{"compound": "a-Ta26.3Y3.2O70.5", "method": "r²SCAN+rVV10", "remark": "a learned potential made the glass", "specific heat capacity in the harmonic approximation at 500 K [J/(g K)]": 0.356, "specific heat capacity in the harmonic approximation at 600 K [J/(g K)]": 0.369}